Calculated properties

Within r2SCAN with HSE06 band edges, Nb on Sb's site in BaNbSbO6 (space group P-31c) (in the growth that favours it most) (remark: Its formation energy is below zero at every Fermi level, so either the crystal takes up this defect in bulk, or a competing phase that would limit it isn't listed) is found to have a formation energy (EF = Eg/2) of -0.40 eV.

Within r2SCAN with HSE06 band edges, chlorine incorporated on the oxygen sublattice in weberite calcium pyroantimonate (lattice site 8h, frac. coords 0 0.09 0.27, in the growth limit where the defect forms most readily) (remark: further charges may be stable) is found to have a formation energy (EF = Eg/2) of 0.70 eV.

Within r2SCAN with HSE06 band edges, tin incorporated on the antimony sublattice in SbP5O14 (space group Pnma) (in the growth regime where the defect forms most readily) is found to have a formation energy (EF = Eg/2) of 0.89 eV.

Fluorine incorporated on the oxygen sublattice in hafnium oxide (space group Pca21) (4a site at x = 0.13, y = 0.43, z = 0.36, growth conditions giving the lowest defect formation energy) was studied in r2SCAN with HSE06 band edges, where its formation energy (EF = Eg/2) equals -1.22 eV.